Relaxed structures from a DFT study of Hf(cyclo[CCHCHCHCH])(N(CH3)2)3 adsorbed on Si-terminated HfSi(210) (axes b < c < a)

They can include metastable forms and reference structures, such as a clean host or a free molecule. Learned potentials proposed many of the starting structures, and made any amorphous part.

A slab (C11H22Hf49N3Si48), relaxed in rev-vdW-DF2 with the first 40 atoms held:
133
Lattice="14.6273 0 0 -0.3528 14.6231 0 0 0 25" pbc="T T F"
Si 0.354 1.42 6
Si 6.852 2.216 6
Si 11.236 5.076 6
Si 3.107 5.872 6
Si 7.491 8.732 6
Si 13.99 9.527 6
Si 3.746 12.387 6
Si 10.244 13.183 6
Hf 12.425 0.544 6.156
Hf 2.293 3.295 6.156
Hf 8.68 4.2 6.156
Hf 13.176 6.951 6.156
Hf 4.935 7.856 6.156
Hf 9.431 10.607 6.156
Hf 1.19 11.512 6.156
Hf 5.686 14.262 6.156
Hf 9.094 0.878 6.669
Hf 13.59 3.629 6.669
Hf 5.349 4.534 6.669
Hf 9.845 7.285 6.669
Hf 1.604 8.19 6.669
Hf 6.1 10.94 6.669
Hf 12.486 11.846 6.669
Hf 2.355 14.596 6.669
Si 4.535 1.957 6.825
Si 11.034 2.753 6.825
Si 0.79 5.613 6.825
Si 7.289 6.409 6.825
Si 11.673 9.269 6.825
Si 3.543 10.065 6.825
Si 7.928 12.925 6.825
Si -0.201 13.721 6.825
Si 4.901 0.217 8.543
Si 9.285 3.077 8.543
Si 1.156 3.873 8.543
Si 5.54 6.732 8.543
Si 12.038 7.528 8.543
Si 1.795 10.388 8.543
Si 8.293 11.184 8.543
Si 12.677 14.044 8.543
Hf 0.352 1.293 8.742
Hf 6.729 2.209 8.748
Hf 11.227 4.942 8.742
Hf 2.969 5.862 8.761
Hf 7.49 8.597 8.761
Hf 13.864 9.52 8.762
Hf 3.722 12.27 8.785
Hf 10.114 13.175 8.759
Hf 11.649 1.628 9.217
Hf 3.381 2.564 9.186
Hf 7.92 5.282 9.25
Hf 14.276 6.221 9.21
Hf 4.17 8.931 9.248
Hf 10.53 9.865 9.246
Hf 0.425 12.597 9.246
Hf 6.783 13.519 9.242
Si 9.055 0.788 9.349
Si 5.319 4.452 9.332
Si 9.765 7.249 9.35
Si 12.446 11.757 9.345
Si 13.493 3.611 9.39
Si 1.59 8.098 9.421
Si 6.009 10.904 9.352
Si 2.262 14.59 9.47
Hf 4.883 0.175 11.174
Si 13.763 1.912 11.185
Hf 9.312 2.99 11.18
Hf 1.066 3.82 11.24
Hf 5.563 6.648 11.189
Hf 11.948 7.57 11.163
Hf 1.823 10.341 11.191
Hf 8.209 11.184 11.187
Hf 12.674 13.939 11.168
Si 3.658 4.734 11.345
Si 10.11 5.58 11.325
Si -0.082 8.445 11.331
Si 7.418 1.076 11.364
Si 6.341 9.233 11.372
Si 10.775 12.04 11.36
Si 2.61 12.941 11.436
Hf 6.076 3.36 11.577
Hf 8.642 7.917 11.619
Hf 13.146 10.67 11.621
Hf 4.889 11.563 11.632
Hf 9.409 14.286 11.613
Si 3.63 2.383 11.822
Hf 12.387 4.258 11.861
Si 14.253 6.118 11.869
Hf 2.207 6.904 11.907
Si 11.506 1.619 12.027
Si 0.291 12.613 12.047
Hf 1.478 0.774 12.06
Si 7.796 5.324 12.073
Si 4.022 8.939 12.061
Si 10.554 9.726 12.075
Si 6.824 13.367 12.067
C 1.025 2.666 13.644
H 13.648 1.603 13.815
C 0.096 1.574 13.949
H 12.445 6.819 14.011
C 2.306 2.121 14.075
N 12.655 4.684 14.134
Hf 0.311 4.793 14.147
N 1.863 6.459 14.142
H 3.223 2.699 14.177
H 10.925 5.941 14.34
H 3.409 5.013 14.381
H 0.466 8.052 14.399
C 0.784 0.461 14.475
C 2.168 0.785 14.523
C 12.01 5.959 14.546
H 3.909 6.678 14.743
H 2.168 8.522 14.65
C 3.074 5.959 14.835
C 1.432 7.712 14.808
H -0.017 14.146 14.792
H 2.973 0.138 14.869
H 12.526 2.671 14.869
H 11.003 3.582 14.923
C 12.097 3.66 15.055
H 12.136 6.125 15.633
H 2.869 5.786 15.908
H 1.331 7.566 15.897
H 12.303 3.93 16.106
N 0.39 4.52 16.194
H 1.154 2.554 16.35
H 14.169 6.446 16.497
C 0.793 3.37 16.985
C -0.1 5.574 17.068
H -0.053 2.984 17.592
H 1.602 3.637 17.697
H 13.682 5.223 17.696
H 0.688 5.935 17.761

A slab (C11H22Hf49N3Si48), relaxed in rev-vdW-DF2 with the first 40 atoms held:
133
Lattice="14.6273 0 0 -0.3528 14.6231 0 0 0 25" pbc="T T F"
Si 0.354 1.42 6
Si 6.852 2.216 6
Si 11.236 5.076 6
Si 3.107 5.872 6
Si 7.491 8.732 6
Si 13.99 9.527 6
Si 3.746 12.387 6
Si 10.244 13.183 6
Hf 12.425 0.544 6.156
Hf 2.293 3.295 6.156
Hf 8.68 4.2 6.156
Hf 13.176 6.951 6.156
Hf 4.935 7.856 6.156
Hf 9.431 10.607 6.156
Hf 1.19 11.512 6.156
Hf 5.686 14.262 6.156
Hf 9.094 0.878 6.669
Hf 13.59 3.629 6.669
Hf 5.349 4.534 6.669
Hf 9.845 7.285 6.669
Hf 1.604 8.19 6.669
Hf 6.1 10.94 6.669
Hf 12.486 11.846 6.669
Hf 2.355 14.596 6.669
Si 4.535 1.957 6.825
Si 11.034 2.753 6.825
Si 0.79 5.613 6.825
Si 7.289 6.409 6.825
Si 11.673 9.269 6.825
Si 3.543 10.065 6.825
Si 7.928 12.925 6.825
Si -0.201 13.721 6.825
Si 4.901 0.217 8.543
Si 9.285 3.077 8.543
Si 1.156 3.873 8.543
Si 5.54 6.732 8.543
Si 12.038 7.528 8.543
Si 1.795 10.388 8.543
Si 8.293 11.184 8.543
Si 12.677 14.044 8.543
Hf 0.361 1.285 8.731
Hf 6.728 2.202 8.746
Hf 11.231 4.942 8.745
Hf 2.972 5.86 8.777
Hf 7.492 8.604 8.751
Hf 13.871 9.509 8.777
Hf 3.732 12.26 8.769
Hf 10.11 13.18 8.77
Hf 11.642 1.625 9.218
Hf 3.374 2.557 9.23
Hf 7.92 5.281 9.223
Hf 14.282 6.214 9.241
Hf 4.171 8.933 9.238
Hf 10.53 9.871 9.242
Hf 0.424 12.595 9.243
Hf 6.781 13.531 9.248
Si 13.498 3.595 9.32
Si 9.768 7.254 9.341
Si 6.015 10.909 9.347
Si 12.452 11.757 9.349
Si 9.051 0.8 9.363
Si 5.338 4.436 9.391
Si 1.59 8.092 9.435
Si 2.265 14.566 9.423
Si 13.746 1.912 11.146
Hf 4.878 0.158 11.161
Hf 9.304 3.015 11.183
Hf 1.03 3.862 11.205
Si 3.635 4.724 11.212
Hf 5.547 6.656 11.179
Hf 11.972 7.548 11.18
Hf 1.814 10.323 11.197
Hf 8.216 11.199 11.186
Hf 12.68 13.943 11.181
Si 10.112 5.612 11.333
Si 6.348 9.244 11.345
Si 7.393 1.112 11.37
Si -0.061 8.383 11.398
Si 10.782 12.052 11.377
Si 2.61 12.915 11.393
Hf 12.354 4.25 11.581
Hf 8.651 7.943 11.605
Hf 13.156 10.652 11.622
Hf 4.893 11.575 11.622
Hf 9.407 14.307 11.629
Hf 6.045 3.424 11.829
Hf 1.454 0.693 11.894
Si 3.597 2.367 11.914
Hf 2.313 6.899 11.917
Si 11.505 1.66 12.047
Si 7.829 5.377 11.985
Si 14.254 6.043 12.023
Si 4.032 8.986 12.014
Si 0.287 12.597 12.041
Si 10.574 9.728 12.066
Si 6.826 13.383 12.069
H 0.47 3.493 13.343
C 0.969 2.496 13.443
C 2.41 2.284 13.591
C 0.271 1.37 13.994
Hf 3.607 4.262 13.992
H 13.823 1.286 14.123
N 5.749 3.707 14.139
N 2.736 6.343 14.114
C 2.53 0.951 14.164
H 5.301 1.615 14.229
H 4.763 7 14.312
C 1.248 0.426 14.417
H 3.469 0.436 14.358
H 6.542 5.648 14.563
H 0.75 5.72 14.603
H 6.954 2.038 14.714
H 7.721 4.328 14.672
C 5.899 2.364 14.763
C 3.791 7.109 14.822
H 3.57 8.191 14.829
C 6.671 4.603 14.874
H 1.075 7.44 14.914
H 0.686 14.083 14.872
C 1.515 6.425 14.955
H 5.586 2.381 15.823
H 1.318 2.93 15.815
H 3.881 6.777 15.871
N 3.183 3.936 16.005
H 6.513 4.522 15.963
H 1.753 6.19 16.007
C 2.03 3.258 16.579
H 4.854 5.029 16.747
C 3.998 4.442 17.1
H 2.336 2.366 17.164
H 1.487 3.928 17.277
H 4.391 3.616 17.729
H 3.406 5.098 17.772

A slab (C11H22Hf49N3Si48), relaxed in rev-vdW-DF2 with the first 40 atoms held:
133
Lattice="14.6273 0 0 -0.3528 14.6231 0 0 0 25" pbc="T T F"
Si 0.354 1.42 6
Si 6.852 2.216 6
Si 11.236 5.076 6
Si 3.107 5.872 6
Si 7.491 8.732 6
Si 13.99 9.527 6
Si 3.746 12.387 6
Si 10.244 13.183 6
Hf 12.425 0.544 6.156
Hf 2.293 3.295 6.156
Hf 8.68 4.2 6.156
Hf 13.176 6.951 6.156
Hf 4.935 7.856 6.156
Hf 9.431 10.607 6.156
Hf 1.19 11.512 6.156
Hf 5.686 14.262 6.156
Hf 9.094 0.878 6.669
Hf 13.59 3.629 6.669
Hf 5.349 4.534 6.669
Hf 9.845 7.285 6.669
Hf 1.604 8.19 6.669
Hf 6.1 10.94 6.669
Hf 12.486 11.846 6.669
Hf 2.355 14.596 6.669
Si 4.535 1.957 6.825
Si 11.034 2.753 6.825
Si 0.79 5.613 6.825
Si 7.289 6.409 6.825
Si 11.673 9.269 6.825
Si 3.543 10.065 6.825
Si 7.928 12.925 6.825
Si -0.201 13.721 6.825
Si 4.901 0.217 8.543
Si 9.285 3.077 8.543
Si 1.156 3.873 8.543
Si 5.54 6.732 8.543
Si 12.038 7.528 8.543
Si 1.795 10.388 8.543
Si 8.293 11.184 8.543
Si 12.677 14.044 8.543
Hf 6.719 2.207 8.745
Hf 2.972 5.875 8.731
Hf 3.735 12.263 8.746
Hf 0.354 1.285 8.77
Hf 11.22 4.957 8.777
Hf 7.483 8.596 8.777
Hf 13.863 9.51 8.769
Hf 10.117 13.181 8.751
Hf 11.663 1.625 9.242
Hf 3.392 2.539 9.218
Hf 7.917 5.288 9.242
Hf 14.277 6.212 9.243
Hf 4.171 8.919 9.23
Hf 10.526 9.869 9.237
Hf 0.433 12.589 9.248
Hf 6.784 13.529 9.223
Si 9.065 0.8 9.341
Si 13.502 3.592 9.349
Si 5.318 4.442 9.32
Si 12.457 11.761 9.347
Si 9.748 7.268 9.435
Si 1.576 8.1 9.423
Si 6.002 10.927 9.392
Si 2.278 14.552 9.363
Si 3.629 4.649 11.147
Hf 4.839 0.235 11.183
Hf 9.306 3.012 11.18
Hf 1.055 3.874 11.181
Hf 5.532 6.607 11.205
Hf 11.973 7.546 11.197
Si 6.332 9.232 11.212
Hf 1.737 10.365 11.161
Hf 8.217 11.19 11.179
Hf 12.694 13.968 11.186
Si 7.415 1.105 11.333
Si 10.784 12.053 11.345
Si 13.838 1.93 11.377
Si 10.078 5.624 11.398
Si -0.083 8.404 11.393
Si 2.63 12.902 11.37
Hf 1.497 0.61 11.629
Hf 6 3.313 11.581
Hf 12.381 4.27 11.622
Hf 13.15 10.655 11.622
Hf 9.428 14.324 11.605
Hf 4.974 11.61 11.83
Hf 2.353 6.955 11.893
Hf 8.537 7.962 11.917
Si 3.976 9.137 11.913
Si 3.431 2.402 12.047
Si 7.747 5.256 12.024
Si 14.283 6.075 12.04
Si 10.583 9.731 12.013
Si 6.882 13.441 11.985
Si 11.519 1.666 12.066
Si 0.284 12.63 12.069
H 5.176 6.038 13.344
C 4.168 6.513 13.444
C 3.922 7.949 13.591
C 3.058 5.79 13.994
Hf 5.871 9.194 13.992
H 2.998 4.713 14.125
N 7.971 8.373 14.116
N 5.268 11.322 14.139
C 2.586 8.039 14.161
H 3.184 10.832 14.233
H 8.598 10.409 14.307
C 2.09 6.746 14.414
H 2.05 8.966 14.355
H 7.381 6.377 14.609
H 7.193 12.152 14.561
H 3.577 12.493 14.719
H 5.852 13.306 14.671
H 9.805 9.236 14.831
C 8.72 9.441 14.821
C 3.924 11.444 14.767
H 1.129 6.514 14.868
H 9.097 6.73 14.914
C 6.147 12.261 14.873
C 8.075 7.154 14.957
H 4.575 6.883 15.819
H 3.949 11.13 15.826
H 8.386 9.53 15.87
H 7.84 7.39 16.01
N 5.553 8.764 16.005
H 6.071 12.102 15.962
C 4.898 7.598 16.582
H 6.62 10.453 16.745
C 6.048 9.587 17.099
H 4.006 7.89 17.174
H 5.582 7.065 17.274
H 5.219 9.966 17.732
H 6.717 9.006 17.768

A slab (C11H22Hf49N3Si48), relaxed in rev-vdW-DF2 with the first 40 atoms held:
133
Lattice="14.6273 0 0 -0.3528 14.6231 0 0 0 25" pbc="T T F"
Si 0.354 1.42 6
Si 6.852 2.216 6
Si 11.236 5.076 6
Si 3.107 5.872 6
Si 7.491 8.732 6
Si 13.99 9.527 6
Si 3.746 12.387 6
Si 10.244 13.183 6
Hf 12.425 0.544 6.156
Hf 2.293 3.295 6.156
Hf 8.68 4.2 6.156
Hf 13.176 6.951 6.156
Hf 4.935 7.856 6.156
Hf 9.431 10.607 6.156
Hf 1.19 11.512 6.156
Hf 5.686 14.262 6.156
Hf 9.094 0.878 6.669
Hf 13.59 3.629 6.669
Hf 5.349 4.534 6.669
Hf 9.845 7.285 6.669
Hf 1.604 8.19 6.669
Hf 6.1 10.94 6.669
Hf 12.486 11.846 6.669
Hf 2.355 14.596 6.669
Si 4.535 1.957 6.825
Si 11.034 2.753 6.825
Si 0.79 5.613 6.825
Si 7.289 6.409 6.825
Si 11.673 9.269 6.825
Si 3.543 10.065 6.825
Si 7.928 12.925 6.825
Si -0.201 13.721 6.825
Si 4.901 0.217 8.543
Si 9.285 3.077 8.543
Si 1.156 3.873 8.543
Si 5.54 6.732 8.543
Si 12.038 7.528 8.543
Si 1.795 10.388 8.543
Si 8.293 11.184 8.543
Si 12.677 14.044 8.543
Hf 13.854 9.518 8.745
Hf 10.117 13.181 8.746
Hf 0.348 1.283 8.755
Hf 6.725 2.203 8.766
Hf 11.235 4.945 8.755
Hf 2.972 5.869 8.762
Hf 7.488 8.6 8.757
Hf 3.744 12.26 8.756
Hf 11.666 1.621 9.202
Hf 3.388 2.557 9.243
Hf 7.91 5.282 9.242
Hf 4.167 8.935 9.247
Hf 10.534 9.86 9.229
Hf 0.432 12.59 9.209
Hf 6.786 13.524 9.249
Si 13.509 3.594 9.342
Hf 14.273 6.216 9.253
Si 1.567 8.108 9.35
Si 6.012 10.9 9.345
Si 9.071 0.791 9.399
Si 5.313 4.448 9.352
Si 9.758 7.244 9.35
Si 12.465 11.752 9.402
Si 2.264 14.575 9.408
Hf 4.832 0.237 11.188
Hf 9.275 3.019 11.175
Hf 1.075 3.901 11.187
Hf 5.547 6.647 11.186
Hf 11.943 7.552 11.185
Hf 1.837 10.292 11.164
Hf 8.188 11.185 11.172
Si 10.76 12.002 11.227
Si 13.848 1.94 11.338
Si -0.116 8.415 11.332
Si 2.65 12.903 11.305
Hf 12.645 13.969 11.281
Si 7.397 1.08 11.374
Si 3.642 4.739 11.37
Si 10.086 5.597 11.37
Si 6.335 9.233 11.36
Hf 6.009 3.337 11.624
Hf 12.382 4.291 11.594
Hf 2.257 6.997 11.62
Hf 8.615 7.912 11.614
Hf 4.898 11.561 11.619
Hf 9.425 14.296 11.775
Hf 1.455 0.549 11.887
Si 11.492 1.763 11.924
Hf 13.133 10.672 11.887
Si 0.344 12.56 11.87
Si 10.508 9.724 12.038
Si 3.415 2.419 12.051
Si 7.763 5.307 12.066
Si 14.302 6.088 12.068
Si 4.025 8.949 12.073
Si 6.798 13.376 12.073
H 10.295 12.58 13.787
C 11.943 14.137 13.825
C 10.586 13.62 13.94
N 1.292 0.143 14.12
H 0.931 10.469 14.114
N 13.47 10.947 14.132
H 2.308 13.13 14.292
Hf 13.861 13.208 14.259
H 3.417 0.112 14.441
H 0.304 2.022 14.361
C 12.22 0.82 14.451
H 13.042 1.526 14.539
H -0.137 9.085 14.467
C 0.004 10.17 14.63
C 9.761 14.576 14.572
H 11.429 11.163 14.739
C 2.161 14.146 14.692
H 8.716 14.427 14.85
C 10.92 1.073 14.898
C 1.043 1.393 14.878
H 12.08 9.518 14.911
H 1.971 1.986 14.957
C 12.325 10.591 15.008
H 10.572 1.996 15.361
H 0.137 10.331 15.715
H 2.09 14.097 15.791
H 0.674 1.173 15.899
H 12.568 10.803 16.065
N 13.859 13.144 16.326
H 1.157 12.276 16.567
H 11.871 13.854 16.561
C 0.309 12.644 17.164
C 12.725 13.52 17.163
H -0.036 11.804 17.802
H 12.395 12.666 17.789
H 0.695 13.428 17.848
H 12.995 14.343 17.857
